First-principles data

formula & system & functional & remark & energy of the transition state relative to the gas-phase reactant [eV] & energy of the transition state less that on the clean surface, both relative to the gas [eV] \\
\hline
the reaction MoO2I2* → MoOI2* + O* on Mo(110) precovered with 10.7 O per nm² & 1.12 nm² cell & optB88-vdW//rev-vdW-DF2 & the same calculation in rev-vdW-DF2 missed its lab check on clean surfaces' barriers; the layer has a lower arrangement that the search missed; the barrier may be far too high, as the path may not begin at the reactant's lowest pose; the layer rearranges into a higher form than its reference, and a lower one may exist & -2.73 & 3.01 \\